First-principles data

We ran HSE06 on r2SCAN+rVV10 geometries on a freestanding HfO2 membrane with (001) faces and 6 cation layers, derived from the tetragonal P42/nmc polymorph (indexed on a 3.6 × 3.6 × 5.2 Å cell, at -1.5% biaxial strain, bare) (remark: not checked against measurements; the k-mesh can miss a band edge) and found that its mean IE of the two faces is 8.63 eV, its χ (mean of both faces) is 3.12 eV and its calculated bandgap energy (counting any surface states) is 5.50 eV.
When an unsupported (101) nanosheet comprising 12 cationic layers of orthorhombic Pca21-Hf0.5Zr0.5O2 (polar axis c, Hf and Zr in alternate planes, bare) is calculated with r2SCAN+rVV10 (remark: the same calculation in HSE06 missed its lab check; it may have no barrier to the lower form; only metastable; the k-mesh can miss a band edge), the IP (bulk VBM, P⁺ surface) is 4.99 eV and the E_vac − E_VBM(bulk) at the negative polar surface is 8.34 eV.
We ran HSE06 on r2SCAN+rVV10 geometries on an unsupported (010) nanosheet comprising 6 cationic layers of orthorhombic Pca21-ZrO2 (polar axis c, with 2 HCl taken up on each face per 27 Å² cell) (remark: this method missed its lab check; sensitive to the arrangement of H; the k-mesh can miss a band edge) and found that its bulk-referenced ionization potential (average of the two surfaces) is 9.53 eV.